{"compound": "a-InGaZnO4 obtained at a quenching rate of 3 K ps⁻¹", "system": "O atom (bonded to 1 In, 1 Ga and 1 Zn; 3.10 Å from the defect) at an O vacancy (charge +2; the missing O was bonded to 2 In, 1 Ga and 1 Zn; nearest metals Zn at 2.0 Å, In at 2.4 Å, Ga at 2.6 Å, In at 2.8 Å and Zn at 3.2 Å)", "method": "DFT (r2SCAN)", "remark": "such values missed their lab check; a learned potential made the glass", "nuclear quadrupole coupling constant C_Q of ¹⁷O [MHz]": 5.28, "η (EFG)": 0.26}